Compound & System & Theory & Remark & Lattice thermal conductivity at room temperature with defect scattering from force-constant changes only (defect mass neglected) [W/(m·K)] \\
\hline
c-In$_2$O$_3$ & Na at an interstitial site (Na$_\text{i}$), defect charge +1, concentration 1e20 cm⁻³, carrier-phonon scattering not included & PBEsol (partly with r2SCAN force constants) + T-matrix and Boltzmann transport & the same calculation in r2SCAN missed its lab check on dopants that give free carriers; the defect's scattering is probably a little low & 11.7 \\